Calculated properties

| Crystal | System | Theory | Remark | Result |
|---|---|---|---|---|
| Si at an W site in a-W₆₄B₂₀N₁₆ | mean over sites | PBEsol on r2SCAN geometries | not checked against measurements; a learned potential made the glass; some hops differ from the host atom's; sites were chosen for an easy hop of the host's atom | binding energy of the solute–V_W pair at neighbouring sites (positive = bound) -0.14 eV; vacancy-mechanism activation energy referenced to W self-diffusion, ΔE_m − E_b with E_b positive for attraction -0.40 eV |
| Sb at an W site in a-W₂C | mean over sites | RPBE on r2SCAN geometries | not checked against measurements; a learned potential made the glass; some hops differ from the host atom's; only 2 sites gave a value; sites were chosen for an easy hop of the host's atom | binding energy of the solute–V_W pair at neighbouring sites (positive = bound) 0.06 eV |
| Zn at an W site in a-WSi₂ | mean over sites | PBEsol on r2SCAN geometries | not checked against measurements; a learned potential made the glass; some hops differ from the host atom's; only 2 sites gave a value; sites were chosen for an easy hop of the host's atom | binding energy of the solute–V_W pair at neighbouring sites (positive = bound) 0.09 eV; vacancy-mechanism activation energy referenced to W self-diffusion, ΔE_m − E_b with E_b positive for attraction -1.46 eV |
| Re at an W site in a-Ni₅₅W₄₅ | mean over sites | PBEsol on r2SCAN geometries | not checked against measurements; a learned potential made the glass; only 1 site gave a value; sites were chosen for an easy hop of the host's atom | binding energy of the solute–V_W pair at neighbouring sites (positive = bound) -0.01 eV; jump barrier into an adjacent tungsten vacancy 1.05 eV |
| K at an W site in a-W₃₆Si₁₄N₅₀ | mean over sites | RPBE on r2SCAN geometries | not checked against measurements; a learned potential made the glass; only 1 site gave a value; sites were chosen for an easy hop of the host's atom | binding energy of the solute–V_W pair at neighbouring sites (positive = bound) 0.80 eV |
| Cu at an W site in a-W₅₀Si₂₀N₃₀ | mean over sites | RPBE on r2SCAN geometries | not checked against measurements; a learned potential made the glass; some hops differ from the host atom's; only 2 sites gave a value; sites were chosen for an easy hop of the host's atom | binding energy of the solute–V_W pair at neighbouring sites (positive = bound) 0.08 eV |
| Zr at an W site in a-W₅₀Si₂₀N₃₀ | mean over sites | PBEsol on r2SCAN geometries | not checked against measurements; a learned potential made the glass; some hops differ from the host atom's; sites were chosen for an easy hop of the host's atom | binding energy of the solute–V_W pair at neighbouring sites (positive = bound) 0.63 eV |
| V at an W site in a-Ta₄₀W₃₅Si₂₅ | mean over sites | RPBE on r2SCAN geometries | not checked against measurements; a learned potential made the glass; only 2 sites gave a value; sites were chosen for an easy hop of the host's atom | binding energy of the solute–V_W pair at neighbouring sites (positive = bound) 0.04 eV |